{"compound": "(100) intermetallic VW₈ surface", "space_group": "#139", "system": "film thickness 9.4 Å", "method": "DFT-PBEsol", "surface energy [J m⁻²]": 4.3}
{"compound": "Pt4NiAg", "space_group": "P4/mmm", "system": "(110) surface, 7.8 Å film", "method": "MACE-MPA-0 (machine-learned potential)", "surface energy [J m⁻²]": 1.8}
{"compound": "CaTl₂Br₄ (calcium thallium bromide)", "space_group": "#12", "system": "(100) surface plane, film thickness 6.1 Å", "method": "HISS", "remark": "doubtful: it includes the strain energy of another functional's geometry", "surface energy [J m⁻²]": 0.1}
{"compound": "(110) intermetallic Sc₄RhPd₃ surface", "space_group": "#123", "system": "film thickness 6.8 Å", "method": "hybrid DFT (HSE06)", "remark": "doubtful: it includes the strain energy of another functional's geometry", "surface energy [J m⁻²]": 1.3}
{"compound": "LuWO₄ (lutetium tungsten oxide)", "space_group": "#13", "system": "(010) surface plane, film thickness 16.4 Å", "method": "DFT (r2SCAN)", "surface energy [J m⁻²]": 0.8}
{"compound": "(100) AsSc₅Se₅ surface", "space_group": "#12", "system": "film thickness 5.7 Å", "method": "r2SCAN+D3(BJ)-ATM+SOC", "remark": "doubtful: it includes the strain energy of another functional's geometry", "surface energy [J m⁻²]": 1.5}
{"compound": "(10-10) intermetallic Ba₂Al surface", "space_group": "#189", "system": "film thickness 7.6 Å", "method": "hybrid DFT (HSE06)", "remark": "doubtful: it includes the strain energy of another functional's geometry", "surface energy [J m⁻²]": 0.4}
{"compound": "(010) Cu₂GeO₃ surface", "space_group": "#9", "system": "film thickness 10.6 Å", "method": "hybrid DFT (HSE06)", "surface energy [J m⁻²]": 0.9}